Computed values

When cubic TiW4Zr (#216) is calculated with OFR2, the calculated band gap is 0.00 eV. When orthorhombic Au2Cs4PSb (#38) is calculated with rMS-RPBEl, the reciprocal of the direction-averaged inverse hole effective mass is 1.081 m₀. We ran PBEsol on BaMgB2O5 (C2) (+1% biaxial strain in the (100) plane) and found that its calculated smallest direct gap is 4.703 eV. We ran r²SCAN on B1 OZn (uniaxially strained by -0.75% along [001]) and found that its energy difference ΔE with respect to the unstrained lattice is 0.243 meV per atom and its uniaxial normal stress (compression negative) is -1.048 GPa.